DFT results

linear response in r2SCAN gives tetragonal AsIn₄Se₃ [I4/mmm, tetragonal] an electron-phonon coupling constant λ of 0.72. r2SCAN+rVV10 predicts that monoclinic Cl₄Nb [C2/m, monoclinic] has a mean sound velocity (Debye average) of 1.90 km s⁻¹, a highest acoustic velocity v_max over all propagation directions of 5.46 km s⁻¹, a slowest speed of sound in any crystal direction of 1.22 km s⁻¹, an acoustic impedance Z (polycrystal) of 10.5 MRayl and a Cahill minimum thermal conductivity κ_min at 300 K of 0.45 W m-1 K-1. Boltzmann equation in r2SCAN+U gives monoclinic CrO₇P₂ [P2₁, monoclinic] an off-diagonal share of the phonon thermal conductivity at 300 K in an r2SCAN+U BTE calculation of 8.34 % and a mean phonon Γ/ω (r2SCAN+U, 300 K) of 1.6 %. r²SCAN gives tetragonal Ag₂Li₂Na [P4/mmm, tetragonal] an rms electron velocity at the Fermi level of 9.51 10⁵ m/s, an a-axis plasma frequency of 4.76 eV, a plasma frequency along the b axis of 4.76 eV and a plasma frequency ω_p along c of 7.47 eV.